tetragonal NbIr$_{4}$Al$_{5}$ (P4/mmm)
functional: r²SCAN
density of states at the Fermi level: 0.20 per eV per atom

Mn3Rh13 (Amm2)
functional: r²SCAN
density of states at the Fermi level: 1.19 per eV per atom

Sr2RuRh3Si4 (P-4m2)
functional: r²SCAN
density of states at the Fermi level: 0.30 per eV per atom

cubic YRhPtIn (F$\bar{4}$3m)
functional: r²SCAN
density of states at the Fermi level: 0.67 per eV per atom

orthorhombic Co$_{3}$PdPt$_{4}$ (Cmmm)
functional: r²SCAN
density of states at the Fermi level: 0.63 per eV per atom

orthorhombic Ag$_{4}$Zn$_{8}$In (Pmm2)
functional: r²SCAN
density of states at the Fermi level: 0.24 per eV per atom

CePa3Se8 (R-3m)
functional: r2SCAN+rVV10
density of states at the Fermi level: 0.46 per eV per atom

CaYPd5Si2 (P4/mmm)
functional: r²SCAN
density of states at the Fermi level: 0.48 per eV per atom

monoclinic RbAg$_{5}$F$_{8}$ (C2/m)
functional: r²SCAN
density of states at the Fermi level: 0.37 per eV per atom

tetragonal ScTiIr$_{2}$ (P4/mmm)
functional: r²SCAN
density of states at the Fermi level: 0.88 per eV per atom

tetragonal Ni$_{5}$AgGa$_{4}$ (P4/mmm)
functional: r²SCAN
density of states at the Fermi level: 0.44 per eV per atom

monoclinic Ta$_{6}$S (C2/c)
functional: r²SCAN
density of states at the Fermi level: 0.55 per eV per atom

orthorhombic MgCr$_{2}$O$_{2}$(PO$_{4}$)$_{2}$ (Fddd)
functional: r2SCAN+U
density of states at the Fermi level: 0.090 per eV per atom

tetragonal Ca$_{5}$Ag$_{2}$Zn (I4/mcm)
functional: r²SCAN
density of states at the Fermi level: 0.67 per eV per atom

cubic MgZrPdCu (F$\bar{4}$3m)
functional: r²SCAN
density of states at the Fermi level: 0.73 per eV per atom

BaPdH4 (Cmcm)
functional: r²SCAN
density of states at the Fermi level: 0.25 per eV per atom

Mg5Ni6In (Cmmm)
functional: r²SCAN
density of states at the Fermi level: 0.34 per eV per atom

orthorhombic Ag$_{2}$AlS$_{3}$ (Imm2)
functional: r²SCAN
density of states at the Fermi level: 0.48 per eV per atom

Mg2Pd8Si (Immm)
functional: r²SCAN
density of states at the Fermi level: 0.29 per eV per atom

Ca6PdPt2 (Immm)
functional: r²SCAN
density of states at the Fermi level: 0.26 per eV per atom

La5In2Si2 (Cmce)
functional: r²SCAN
density of states at the Fermi level: 0.89 per eV per atom

tetragonal BaMgInGa$_{2}$ (I$\bar{4}$m2)
functional: r²SCAN
density of states at the Fermi level: 0.33 per eV per atom

orthorhombic CaMg$_{4}$Zn$_{2}$ (Cmmm)
functional: r²SCAN
density of states at the Fermi level: 0.44 per eV per atom

monoclinic Y$_{3}$Au$_{2}$Al$_{4}$ (C2/m)
functional: r²SCAN
density of states at the Fermi level: 0.38 per eV per atom

Zr2ZnAl (P4/mmm)
functional: r²SCAN
density of states at the Fermi level: 0.82 per eV per atom

monoclinic Sc$_{4}$V$_{2}$Al$_{3}$C$_{3}$ (C2/c)
functional: r²SCAN
density of states at the Fermi level: 0.49 per eV per atom

tetragonal CaY$_{2}$ (I4/mmm)
functional: r²SCAN
density of states at the Fermi level: 0.97 per eV per atom

Ti2IrGa3 (P63/mmc)
functional: r²SCAN
density of states at the Fermi level: 0.45 per eV per atom

tetragonal LuNi$_{2}$Ge$_{2}$ (I4/mmm)
functional: r²SCAN
density of states at the Fermi level: 0.59 per eV per atom

tetragonal Ca$_{2}$MgPd$_{4}$Ga$_{3}$ (P$\bar{4}$m2)
functional: r²SCAN
density of states at the Fermi level: 0.41 per eV per atom

cubic Ti$_{6}$IrHg (Pm$\bar{3}$)
functional: r²SCAN
density of states at the Fermi level: 0.77 per eV per atom

orthorhombic Zr$_{3}$NiN (Cmcm)
functional: r²SCAN
density of states at the Fermi level: 0.47 per eV per atom